First-principles data

According to DFT (PBEsol), Ga6AlAs6Sb (space group Cm, monoclinic) (+1.6% biaxial strain in the (001) plane, other dimensions held) has a mean in-plane stress (negative in compression) of 2.364 GPa. According to DFT (PBEsol), molybdenum tetraboride (space group Immm, orthorhombic) has a density of states N(E) averaged over approximately EF ± 0.4 eV of 0.093 states/eV per atom. According to GFN1-xTB (tight binding), GeSi3C3Sn (space group P3m1, trigonal) has an elastic stiffness c33 of 299.4 GPa, an elastic stiffness c44 of 33.61 GPa, a Poisson's ratio from the Hill-averaged bulk and shear moduli of 0.313, an empirically predicted hardness HV of 8.917 GPa, a polycrystalline longitudinal sound velocity of 6.933 km s⁻¹ and a polycrystalline transverse sound velocity of 3.616 km s⁻¹. According to r2SCAN meta-GGA, Ni4In3Si3 (nickel indium silicide) (space group Pm, monoclinic) has a density of states N(E) averaged over approximately EF ± 0.2 eV of 0.398 states/eV per atom.